Simulation summary

compound & space group & case & functional & remark & result \\
\hline
TiSnS$_{2}$Se$_{2}$ & Cm & - & r²SCAN & doubtful: the average over energy may be far from the value at the Fermi level itself, and can even change the other way & electronic DOS in a window of about ±0.4 eV centered on the Fermi energy 0.179 states/eV per atom \\
Y$_{2}$CN$_{2}$O$_{2}$(11$\bar{2}$0) & P$\bar{3}$m1 & 7.4 Å thin film & HSE12 & - & ionization potential (IP) 5.62 eV \\
fergusonite lanthanum niobate & - & niobium-site germanium ($\mathrm{Ge_{Nb}}$), 1 out of 4 & r2SCAN+D3(BJ) & - & ΔE$_{sub}$ 6.34 eV \\
Ta$_{2}$W$_{3}$Mo$_{2}$ & - & (10$\bar{1}$1)-oriented film, thickness: approx. 11 Å, indexing: ordered cell, substitution: Al for outermost Ta & PBEsol & - & electron work function 4.40 eV \\
Heusler Co$_{2}$MnGa(110) & - & 6.0 Å thin film & r²SCAN & doubtful: it includes the strain energy of another functional's geometry & surface energy 2.21 J/m2 \\
strontium orthogermanate(010) & Fddd & 13.0 Å thin film & PBEsol & - & ionization potential (IP) 5.32 eV \\
Ba3HfSn2O9 & P-3m1 & - & HSE06 & - & theoretical maximum gap around the Fermi energy 4.421 eV; theoretical highest occupied to lowest unoccupied eigenvalue gap 4.421 eV \\
RhPt8 & I4/mmm & Al substituting for Pt (next to 11 Pt and 1 Rh), 1 in 24 & BEEF-vdW & - & electronic DOS in a window of about ±0.4 eV centered on the Fermi energy 1.462 states/eV per atom \\